monoclinic ScInGaN$_{3}$ in No. 9, Y substitutional on Sc, 1 out of 6 by SevenNet-0 (machine-learned potential) => substitution energy 0.57 eV
tetragonal MgMo$_{2}$Si$_{2}$ (100) surface in No. 127, 13.2 Å thick by HSEsol (remark: doubtful: it includes the strain energy of another functional's geometry) => surface energy 2.98 J/m2
Sc3Rh4Cu in R-3m, (10-10) surface, 5.1 Å film by HSE06 => theoretical band gap 0.00 eV
tetragonal In$_{2}$CdGeSe$_{4}$ in No. 121 by rev-vdW-DF2 => formation energy -0.37 eV/atom
BaAuAl2Ge in I4mm by PBEsol (remark: without LO-TO splitting) => highest zone-center phonon 281 cm-1
trigonal In$_{4}$P$_{3}$As in No. 156, neutral P antisite on the As site, 32-atom cell, chemical potentials of the pure elements by mBEEF (remark: doubtful: it includes the strain energy of another functional's geometry) => formation energy 0.01 eV
CaZn2Al2 in I4/mmm by SG4 => density of states within about 0.4 eV of the Fermi level 0.339 states/eV per atom
tetragonal Hg$_{4}$ZnSeTe$_{4}$ in No. 82, neutral Te vacancy defect, 30-atom supercell by HSE12s => theoretical widest gap near the Fermi level 1.103 eV, theoretical gap between filled and empty levels 1.103 eV
cubic Mn$_{3}$CoSi (001) surface in No. 198, 6.0 Å thick by PBEsol (remark: doubtful) => largest spin moment on one atom 3.435 μB
tetragonal MnFe$_{2}$Ni (110) surface in No. 99, 3.4 Å thick by PBEsol => mean distance to the nearest neighbour 2.413 Å, distance between the film's outermost nuclei 2.056 Å, shortest distance between two atoms 2.374 Å
tetragonal VPt$_{4}$ in No. 87 by r2SCAN+SOC => density of states within about 0.2 eV of the Fermi level 1.046 states/eV per atom
orthorhombic CrAu$_{5}$ in No. 65, neutral Cr vacancy defect, Au-rich limit, 24-atom supercell by PBEsol => formation energy 0.50 eV
Au5Cu in P4/mmm by PBEsol => density of states within about 0.2 eV of the Fermi level 0.269 states/eV per atom
monoclinic TiTaSe$_{4}$ in No. 12 by PET-OMAD-S (machine-learned potential) => volume 24.0 Å³/atom
tetragonal RuCoCu$_{2}$ in No. 123, Ag substitutional on Ru, 1 out of 9 by r2SCAN => lattice constant a 2.530 Å, lattice constant c 7.634 Å, mean distance from the doped site to its 12 nearest neighbours 2.660 Å, change in volume per atom 0.595 %
tetragonal Zr$_{2}$N$_{2}$O (101) surface in No. 139, 3.8 Å thick by r2SCAN => theoretical smallest direct gap 3.574 eV